| crystal | case | functional | remark | result |
|---|---|---|---|---|
| reaction AlCl3* → AlCl2* + Cl* on Al-terminated RuAl(100) precovered with 11.2 CO per nm² | 1.07 nm² of surface per periodic cell | RPBE//rev-vdW-DF2 | the saddle has no imaginary mode on a rigid slab; the layer rearranges into a higher form than its reference, and a lower one may exist | apparent activation energy relative to the gas-phase reactant 4.08 eV |
| SiH3SiHSiH3* on (CH3)3CN-precovered Si-terminated t-MoSi2(112) (2.4 (CH3)3CN per nm²) | 1.65 nm² of surface per periodic cell | rev-vdW-DF2 | the layer rearranges into a higher form than its reference, and a lower one may exist | Bader net charge Q_ads -0.16 e; adsorption-induced work function change 0.16 eV; upper end of the adsorbate's harmonic vibrational spectrum 2157 cm-1 |
| bare GaN(10-10) | Si atom (in Cl3Si; bonded to 3 Cl, and to N of the surface) of reacted SiCl4 (split into Cl3Si (on Ga and N) and Cl (on Ga)), coverage 1.01 per nm² | HSE06 ΔSCF on r2SCAN+rVV10 geometries | its lab check passed, but had no case like this; other products may be lower | Si 2p3/2 core ionization energy (relative to the vacuum level of the surface with no adsorbate, calibrated using one experimental peak) 108.32 eV |
| zinc blende BN | defect pair of boron-site carbon and nitrogen-site carbon, charge 0, C3v symmetry, atom: the other of the defect's two C, with 1 C and 3 N as neighbours | RPBE at r2SCAN's lattice | - | largest wavenumber from the one-atom partial Hessian (rest of the lattice frozen) 1009 cm-1 |
| the gas-phase ion-pair formation e⁻ + YCl2(NEt2) → YCl2⁻ + NEt2⁺ (rearranged) + e⁻ | - | r2SCAN-D4//ωB97X-D3(BJ) | not checked against measurements | 0 K thermochemical threshold energy 7.69 eV |
| isolated Mo adatom on a 1T-SnS2 monolayer | no chemical reaction with the support | DFT (PBEsol) | the same calculation in r2SCAN+rVV10 missed its lab check | adatom adsorption energy vs. free atom, sign chosen so that positive means bound 5.82 eV |
| TiF4 adsorbed on Si-terminated C54-TiSi2(111) precovered with 8.8 CH3 per nm² | 1.36 nm² cell | rev-vdW-DF2 | the surface itself rearranges; may include a further rebuilding of the surface | Bader net charge Q_ads -0.16 e; adsorption-induced work function change 0.44 eV; upper end of the adsorbate's harmonic vibrational spectrum 749 cm-1 |
| fluorinated anatase TiO2(101), with 5.2 terminal F and 5.2 bridging F per nm² | I atom (bonded to Ti of the surface) of reacted SiH2I2 (split into FH2ISi (with F from the slab, with no bond to the surface) and I (on Ti)), coverage 0.86 per nm² | r2SCAN ΔSCF on r2SCAN+rVV10 geometries | its lab check passed, but had no case like this; other products may be lower | I 3d5/2 core ionization energy (relative to the vacuum level of the surface with no adsorbate, calibrated using one experimental peak) 625.65 eV |
| amorphous mixed oxide of indium, gallium and zinc in the atomic proportions 2:3:1 | 11 non-hydroxyl O atoms (those within 4 Å of the defect) at interstitial H (charge +1; as a hydroxyl; nearest metals Ga at 2.4 Å, Ga at 2.5 Å, Ga at 2.6 Å, In at 2.8 Å and Zn at 2.8 Å) | r2SCAN meta-GGA | not checked against measurements; a learned potential made the glass; without the cell's charged background, about 0.2 eV higher per unit of positive charge | mean O 1s binding energy shift in the initial-state approximation, relative to the same atoms without the defect 0.09 eV |
| Si–Si bond cleavage in the silicon cluster model SiH(SiH3)(OH)-SiH3 by HF and H3O⁺ in aqueous solution | extra explicit H2O: 3, etchant: 1 mol/L, preassociated, mechanism: associative | LC-ωPBE-D3(BJ)/SMD//B3LYP-D4 | this method missed its lab check; in ωB97M-V/SMD it lies below a neighboring minimum, so is no barrier from that side | relative Gibbs energy of TS2 (hydrogen transfer, 25 °C, separated reactants as zero) 63.2 kJ/mol |
| amorphous mixed oxide of indium, gallium and zinc in the atomic proportions 5:1:6 | O atom (neighbours Zn at 2.00 Å (which has 4 O), Zn at 2.03 Å (4 O), In at 2.18 Å (6 O), In at 2.40 Å (6 O)), pristine, quenched model 6, 1 eV broadening, energies calibrated against the measured ZnO peak | r2SCAN with a full core hole | such values missed their lab check; a learned potential made the glass | O K-edge XANES onset energy at σ = 0.25 Mb 531.61 eV; centroid energy of the O K-edge absorption spectrum between 528 and 548 eV 538.05 eV; position of the 1st of 3 absorption peaks at the O K edge 533.5 eV; O K-edge XAS peak position (peak 2 of 3) 537.3 eV; energy position of peak 3 of 3 in the O K-edge absorption spectrum 545.3 eV |
| amorphous In-Ga-Zn oxide (In:Ga:Zn = 2:1:3) | Zn atom (bonded to 4 O; 3.56 Å from the defect) at interstitial H (charge +1; as a hydroxyl; nearest metals Ga at 2.4 Å, Zn at 2.6 Å, Zn at 2.7 Å, In at 2.7 Å and Ga at 3.0 Å) | r2SCAN meta-GGA | such values missed their lab check; a learned potential made the glass | ⁶⁷Zn NMR quadrupolar coupling parameter C_Q 21.2 MHz; EFG tensor asymmetry 0.88 |
| sphalerite-type CdTe | cadmium-site niobium, optimal growth conditions for doping, Nb at -0.17 eV and Cd at -0.18 eV on a chemical-potential scale where the pure elements are 0 | r2SCAN+rVV10 with HSE06 band edges | not checked against measurements | defect formation energy at the valence band maximum (q = +2) 0.63 eV; defect formation energy at the valence band maximum (q = +1) 0.80 eV; defect formation energy at the valence band maximum (q = 0) 2.35 eV; ΔHf (EF = E_VBM + Eg/2) 1.58 eV |
| interstitial carbon in a stack of a-HfO2 and a-SiO2 between (001)-oriented TiN electrodes, enriched by 1.7 O atoms per nm² | in the electrode's outer plane at interface 1 (with the amorphous HfO2), 8.6×10¹³ per cm² | DFT (PBEsol) | one site in one model | charge state of the C atom by Bader charge partitioning -0.80 e |
| cubic ZnS | zinc-site tin, most stable geometry for each charge state | HSE06 hybrid DFT | not checked against measurements | relaxation volume in charge state +2 with the Fermi level at the valence band maximum 18.9 Å^3; relaxation volume of the defect with charge +2, electron chemical potential at the CBM 39.2 Å^3; slope of defect formation energy vs. (001) biaxial tensile strain, charge state +2, Fermi level at VBM -73 meV/%; ∂E_form/∂ε for [110] uniaxial loading with free lateral relaxation, tensile strain positive, charge +2, Fermi energy at the VBM -37 meV/% |
| Q³ α-cristobalite SiO2(101) surface (4.9 SiOH nm⁻²) | band of the O-H stretch of weakly hydrogen-bonded OH bonded to Si (2 modes per cell) at the reacting site after the step O-HfCl3* + O → O-HfOCl2* + Cl (earlier: HfCl4 binds at O-H and loses Cl as HCl), cell covering 1.6 square nanometres | r2SCAN+rVV10 | not checked against measurements; the product may have lower forms | infrared intensity I⊥ (per cell, field perpendicular to the surface plane) 23 km/mol |
| CF3CO adsorbed on the Ir(100) surface | - | rev-vdW-DF2 | - | smallest bond length between O of the adsorbate and Ir of the surface 2.14 Å; smallest bond length between C of the adsorbate and Ir of the surface 2.08 Å; adsorbate O–C bond length 1.41 Å; length of the C–C bond in the adsorbed state 1.53 Å; adsorbate C–F bond length 1.35 Å |
| gas-phase protolysis YCp3 + HCOOH → Y(HCOO)Cp2 + CpH | - | PBE0-D3(BJ)//ωB97X-D3(BJ) | the same calculation in ωB97M-V missed its lab check on transition metals' reaction enthalpies | ΔrH(298 K) -73.5 kJ/mol |
| Ti diffusion in Cu (bulk) | - | r2SCAN+rVV10 | the same calculation in r2SCAN missed its lab check | Em of the Ti–vacancy complex on Cu sites 0.75 eV |
| amorphous CaMgSi2O6 | reaction Mg-O + NH3 → Mg-NH2 + H-O of one molecule with one Mg-O bond, at one 1.96 Å bond picked as typical, with the attacked Mg bonded to 4 O, and the leaving O to 1 Si, 1 Mg and 1 Ca at angles of 104° and 127° to the bond | r2SCAN on r2SCAN+rVV10 geometries | the same calculation in r2SCAN+rVV10 missed its lab check on reaction energies; a learned potential made the glass; other bonds change too; the search is unsure in glasses with a metal; the attacked bond doesn't fully break | E(product) − E(empty glass) − E(free molecule) 1.71 eV |
| gaseous C2F2 | name: difluoroacetylene | binary-encounter-Bethe (BEB) theory on G0W0 levels//ωB97X-D3(BJ) | not checked against measurements | total ionisation cross section σ_ion for 100 eV electrons 5.68 Å²; total ionisation cross section σ_ion for 200 eV electrons 5.01 Å²; total ionisation cross section σ_ion for 500 eV electrons 3.22 Å²; total ionisation cross section σ_ion for 1000 eV electrons 2.03 Å² |
| bare, unpassivated (001) surface of the monoclinic polymorph of HfO2 | In atom (bonded to 3 C, and to O of the surface) of intact adsorbed InMe3, at a coverage of 0.95/nm² | HSE06 ΔSCF on r2SCAN+rVV10 geometries | its lab check passed, but had no case like this; the surface is metastable, as it has a lower form; its calibration, in a metal, may not carry over | In 3d5/2 core ionization energy (relative to the vacuum level of the surface with no adsorbate, calibrated using one experimental peak) 450.23 eV |
| the reaction Zr(C2H5)CpCl2* → Zr(C2H4)CpCl2* + H* on Al-terminated D023-ZrAl3(110) | - | r2SCAN+rVV10//rev-vdW-DF2 | this method puts whole depositions too far uphill; a bond is so stretched that an adsorbate may be little more than its pieces | reaction energy E_rxn, non-interacting separate adsorbates -0.03 eV |
| amorphous GaZnO_x (Ga/Zn = 1/5) | O atom (bonded to 1 Ga and 2 Zn; 2.78 Å from the defect) at interstitial H (charge -1; as H on metal; nearest metals Zn at 1.7 Å, Zn at 1.7 Å, Ga at 2.9 Å, Zn at 3.2 Å and Zn at 3.2 Å) | r2SCAN meta-GGA | not checked against measurements; a learned potential made the glass; usually not the lowest form at this charge; without the cell's charged background, about 0.2 eV higher per unit of positive charge; with the core hole its sign may differ | initial-state chemical shift of the O 1s binding energy from its mean in the defect-free film -0.71 eV; O 1s binding energy shift without final-state effects, relative to the same atom in the absence of the defect -0.52 eV |